1. α-cristobalite SiO2(101) with 4.9 single silanols per nm², O atom (in a molecule with no bond to the surface; bonded to H and C; donating an H bond to O) of intact adsorbed EtCOOH, coverage 0.61 per nm²: r²SCAN on r²SCAN+rVV10 geometries Bader effective charge of oxygen in the ground state -1.26 e, Q_Bader of O (final state, incl. core-hole charge) -0.74 e, screening electrons gained by the adsorbate with the core hole (Bader count, which overstates charge transfer) 0.11
2. monoclinic HfO2, complex of a substitutional nitrogen impurity at the oxygen site and an oxygen vacancy (N_{O}–V_{O}), charge -1, on the O site with 4 Hf at 2.14 to 2.25 Å: r²SCAN Q_O (Bader, single atom at r = 3.1 Å from the defect centre) -1.35 e, Q_Hf (Bader, single atom at r = 3.2 Å from the defect centre) 2.62 e, Q_O (Bader, single atom at r = 3.3 Å from the defect centre) -1.31 e, Q_Hf (Bader, single atom at r = 3.3 Å from the defect centre) 2.46 e, Q_O (Bader, single atom at r = 3.9 Å from the defect centre) -1.37 e, Q_O (Bader, single atom at r = 4.0 Å from the defect centre) -1.36 e
3. alpha-Al2O3 [No. 167], substitutional tin impurity at the aluminum site (Sn_{Al}), charge -1, atom: O with 3 Al at 1.79 to 1.89 Å, 1 Sn at 2.16 Å and 1 O at 2.29 Å, 2.2 Å from the defect: r²SCAN ground-state partial charge on oxygen from Bader analysis -1.62 e, Bader charge difference Δq of O (defective minus pristine crystal) 0.05 e